diamond cubic Si [Fd-3m], In on Si's site next to Sn on Si's site, charge 0, spin 1/2, about C3v symmetry, nucleus: Si with 3 Si at 2.34 to 2.35 Å and 1 Sn at 2.52 Å, 2.52 Å from the atom with the most spin, mean of 3 alike by HSE06 (remark: the isotropic part lacks core polarization) → smallest-magnitude principal value of the ²⁹Si hyperfine tensor -4.10 MHz, median-magnitude eigenvalue of A(²⁹Si) 6.23 MHz, largest-magnitude principal component of A(²⁹Si) 7.49 MHz